First-principles data

KCdZnCl5 [C2/c]
functional: r²SCAN+rVV10 shifted to the HSE06 gap
refractive index n for 589 nm light polarised nearly normal to the b–c plane: 1.74
refractive index along the b axis at 589 nm: 1.75
index of refraction at 589 nm for light polarized 8° from the c-axis: 1.77

hexagonal La$_3$NbSb$_5$ [P6$_3$/mcm]
functional: r²SCAN+rVV10
partial DOS of La 5d states at E$_F$ per eV and La atom: 0.25
partial DOS of La 4f states at E$_F$ per eV and La atom: 0.094
partial DOS of Nb 4d states at E$_F$ per eV and Nb atom: 1.16
partial DOS of Sb 5s states at E$_F$ per eV and Sb atom: 0.010
partial DOS of Sb 5p states at E$_F$ per eV and Sb atom: 0.29

monoclinic RbBaHgBr$_5$ [C2/c]
functional: r²SCAN+rVV10
Ba quadrupolar coupling constant C$_Q$ (absolute value): 58.6 MHz
highest nuclear quadrupole resonance frequency of barium: 29.3 MHz

tetragonal Sr$_2$Cu$_4$SnAs$_3$ [P$\bar{4}$m2], 119Sn Mössbauer effect
functional: r²SCAN
tin isomer shift referenced to SnO$_2$ or CaSnO$_3$: 2.23 mm/s
nuclear quadrupole splitting of Sn: 2.25 mm/s
tin electric field gradient (V$_{zz}$): -27.1 ×10²¹ V/m²
quadrupole asymmetry parameter for tin: 0.00

trigonal Rb$_3$Ag$_2$CaBr$_9$ [P$\bar{3}$m1]
functional: HSE
calculated E$_g$: 0.00 eV

LiNbO3-type ZnSnO$_3$ [R3c]
functional: r²SCAN shifted to the HSE06 gap
photon energy at which the direct absorption coefficient reaches 1 μm⁻¹: 3.72 eV
calculated E$_{onset}$ − E$_g$: 0.58 eV
photon energy at which the direct absorption coefficient reaches 10 μm⁻¹: 4.40 eV
direct absorption coefficient at 589 nm: 0.00 per μm
ideal solar cell efficiency for a 0.5 μm thick absorber with direct absorption only: 0.8 %

tetragonal BaMn$_2$As$_2$ [I4/mmm]
functional: r²SCAN
DOS effective mass m$_d$* of the conduction band: 0.64 m_0
conduction-band effective DOS at 300 K: 1.3e+19 per cm³
energy of the next same-spin conduction band above the lowest conduction band: 0.05 eV
effective hole mass: 0.95 m_0
density-of-states mass m$_d$* for holes: 1.7 m_0
hole effective density of states (Nv) at 300 K: 5.5e+19 per cm³

Na4Cr3NpS8 [R-3m]
functional: r²SCAN
absolute local spin moment on Cr including SOC: 2.96 μ_B
absolute local spin moment on Np including SOC: 3.14 μ_B

monoclinic C$_{11}$H$_4$O$_3$S$_2$ [P2$_1$]
functional: r²SCAN+rVV10
C 2p electron count per atom (filled states): 2.5
occupied C 2p band center relative to the valence band maximum: -5.46 eV
H 1s electron count per atom (filled states): 0.7
occupied H 1s band center relative to the valence band maximum: -6.43 eV
O 2p electron count per atom (filled states): 4.6
occupied O 2p band center relative to the valence band maximum: -3.89 eV

tetragonal MgHf$_3$Ru$_2$ [P4/mmm]
functional: r²SCAN
R at λ = 450 nm: 49 %
R at λ = 550 nm: 58 %
R at λ = 633 nm: 60 %
R at λ = 650 nm: 61 %

hexagonal LuCuIn [P$\bar{6}$2m]
functional: r²SCAN
formation energy from the elements: -0.46 eV atom⁻¹

orthorhombic Ca$_3$Cu$_2$Zn$_9$ [Immm]
functional: r²SCAN
copper electric field gradient (V$_{zz}$): 3.12 ×10²¹ V/m²
quadrupole asymmetry parameter for copper: 0.37
Cu quadrupolar coupling constant C$_Q$ (absolute value): 16.6 MHz
highest nuclear quadrupole resonance frequency of copper: 8.49 MHz

tetragonal In$_3$CrF$_6$ [P4/mnc]
functional: HSE
max. abs. magnetic moment per Cr atom (within atomic spheres): 2.44 μ_B

trigonal Rb$_3$KTl$_2$H$_6$ [P$\bar{3}$m1]
functional: r²SCAN
DOS effective mass m$_d$* of the conduction band: 0.64 m_0
conduction-band effective DOS at 300 K: 1.3e+19 per cm³
CB1–CB2 separation: 1.13 eV
effective hole mass: 0.75 m_0
density-of-states mass m$_d$* for holes: 0.86 m_0
hole effective density of states (Nv) at 300 K: 2e+19 per cm³

monoclinic HfZrS$_4$ [C2/m]
functional: r²SCAN+rVV10 shifted to the HSE06 gap
calculated E$_{onset}$ − E$_g$: 0.93 eV
photon energy at which the direct absorption coefficient reaches 10 μm⁻¹: 2.72 eV
direct absorption coefficient at 589 nm: 0.31 per μm
ideal solar cell efficiency for a 0.5 μm thick absorber with direct absorption only: 11.4 %

hexagonal Nb$_2$MnFe$_3$ [P6$_3$/mmc]
functional: r²SCAN
remark: metallic, and in good metals electrons carry most of the heat
K/G: 1.80
compressional wave velocity: 5.89 km/s
S-wave velocity V$_S$: 3.33 km/s
mean sound velocity v$_m$: 3.70 km/s
Debye temperature T$_D$: 460 K
amorphous limit of the lattice thermal conductivity: 1.2 W/(m·K)